cuprite (cuprous oxide), Zn–Cl complex (Zn<sub>Cu</sub>–Cl<sub>O</sub>), charge 0, atom: Cl with 5 Cu at 2.18 to 2.71 Å, part of the defect by PBEsol ΔSCF on r2SCAN geometries (remark: such values missed their lab check, which had only other elements; less sure, as charge may have moved towards the hole) → Cl 2p core-level shift with respect to Cl_O in the +1 charge state -3.11 eV
m-zirconia, Cl–Ca complex (Cl<sub>O</sub>–Ca<sub>Zr</sub>), charge -1, on the O site with 3 Zr at 2.05 to 2.16 Å, atom: Cl with 4 Zr at 2.43 to 3.25 Å, 9 O at 2.62 to 3.03 Å and 1 Ca at 2.66 Å, part of the defect by PBEsol ΔSCF on r2SCAN geometries (remark: such values missed their lab check, which had only other elements) → Cl 2p core-level shift with respect to Cl_O in the +1 charge state -0.57 eV
α-alumina (space group R-3c, no. 167), Mg–Cl complex (Mg<sub>Al</sub>–Cl<sub>O</sub>), charge 0, atom: Cl with 3 Al at 2.12 to 2.24 Å, 1 Mg at 2.29 Å and 5 O at 2.70 to 2.71 Å, part of the defect by HSE06 ΔSCF on r2SCAN geometries (remark: such values missed their lab check, which had only other elements) → Cl 2p core-level shift with respect to Cl_O in the +1 charge state -0.67 eV